DFT results

Crystal  Symmetry  Theory  Remark  ΔH<sub>f</sub> [eV/atom]
MnZnP  P4/nmm  DFT (r2SCAN)  -  -0.31
Sc2AuGa3  P3m1  hybrid DFT (HSE06)  -  -0.74
PdMoTiHf  P4mm  DFT-LDA  doubtful: it includes the strain energy of another functional's geometry  -0.43
TiHfAl<sub>4</sub>O<sub>10</sub>  Amm2  DFT-LDA  doubtful: it includes the strain energy of another functional's geometry  -3.44
V7Ge  Pm-3  hybrid DFT (HSE06)  -  -0.25
TiZrVSe6  R3  r²SCAN+rVV10  -  -1.21
Al<sub>6</sub>As<sub>5</sub>Sb  P-4m2  r²SCAN+rVV10  -  -0.52
Zn<sub>3</sub>Mg<sub>3</sub>Se<sub>5</sub>Te  P3m1  r²SCAN-L  -  -1.03
MgZnGe2As4  Pc  optB88-vdW  doubtful: it includes the strain energy of another functional's geometry  -0.19
GaW<sub>6</sub>Ti  Amm2  hybrid DFT (HSE06)  doubtful: it includes the strain energy of another functional's geometry  0.04
tungsten phosphide  P-6m2  DFT (PBEsol)  -  -0.50
AlInLi<sub>2</sub>Se<sub>4</sub>  I-4  DFT (r2SCAN)  -  -1.16